Computed values

Formula & Case & Functional & Remark & Common logarithm of that cell's permeation coefficient in mol/(m s Pa) for a dilute gas at 25 °C & Common logarithm of that cell's permeation coefficient in mol/(m s Pa) for a dilute gas at 200 °C & Common logarithm of that cell's permeation coefficient in mol/(m s Pa) for a dilute gas at 400 °C \\
\hline
non-crystalline GeSe2 & one triplet O2 molecule, diffusion bottleneck in a single cell, its center 2.06 Å from the closest atom of the guest-free glass, closest contact d(O–Se) = 2.94 Å & transition-state theory on r2SCAN+rVV10 & not checked against measurements; a learned potential made the glass; the search can miss sites where the gas takes an electron or reacts; uncertain by an order of magnitude or more; a real film may be far more permeable & -22.3 & -19.4 & -17.8 \\